{"compound": "3C-SiC", "space_group": "F-43m", "system": "interstitial Al, charge +3, no free-carrier scattering, 1e20 defects/cm³", "method": "PBEsol (partly with r2SCAN force constants) + T-matrix and Boltzmann transport", "remark": "the same calculation in r2SCAN missed its lab check on dopants that give free carriers; the defect's scattering is probably a little low; may not be converged in the phonon mesh", "reduction in lattice thermal conductivity at 300 K [%]": 45, "increase in thermal resistivity at 300 K [m K/kW]": 1.7}